Task: estimate the DFT (r2SCAN) result for Fe5NiAl6 (Cmmm).
Answer: plasma energy 2.64 eV, v_F,rms 2.85 ×10⁵ m/s, resistivity–mean free path product (ρλ) 21.7 ×10⁻¹⁶ Ω m², smallest intraband plasma frequency 2.54 eV, ω_p,max 2.82 eV and best-axis ρλ 19.5 ×10⁻¹⁶ Ω m²